Within r²SCAN+rVV10, a top Sn atom (originally bonded to 5 O and 1 F) carrying 1 SCH3 (the surface has 1 F fewer) on SnO₂(110) (rutile, fluorinated, F coverage 9.3 nm⁻²) (periodic surface cell, 1.29 nm² in area) (remark: a structure isn't fully relaxed; its electronic state is in doubt; sensitive to the slab's thickness) is found to have a Bader partial charge on the tin atom of 2.36 e, a sum of the Bader charges of the ligands of -0.15 e, an outward displacement Δz of the tin atom of 0.10 Å, a shortest Sn–surface bond length of 2.11 Å and a number of remaining Sn–surface bonds of 5.